{"compound": "amorphous HfO₂ surface with an OH density of 6.7 nm⁻²", "system": "reaction O-H* + Hf(OtBu)4 → O-Hf(OtBu)3* + tBuOH (Hf(OtBu)4 = tetrakis(tert-butoxo)hafnium) at a full inhibitor layer of (dimethylamino)trimethylsilane (bound by SiMe3(NMe2) + H* → SiC3H9* + C2H7N; 2.5 per nm²), slab cell with a surface area of 1.19 nm²", "method": "r2SCAN+rVV10", "remark": "not checked against measurements; a surface atom is drawn up, over an unknown barrier; an unconfirmed saddle; crowded by its periodic images; one patch of a glass that a learned potential made; the top may be a constrained point on the way into the layer", "activation barrier (from the adsorbed state) [eV]": 1.49}